Task: estimate the r²SCAN molecular dynamics result for the recoil ejection of Cl from the surface of reconstructed amorphous InGaZnO₄ with OH, plus 3.4 HCl per nm² (outermost Cl coordinated to 1 Zn of the surface, kicked straight out along the normal, lateral cell area 1.16 nm², 0 K) (remark: not checked against measurements; a learned potential made the glass).
Answer: outward kinetic energy of the emitted chlorine atom far from the surface, estimated for a recoil of 6.663 eV 1.41 eV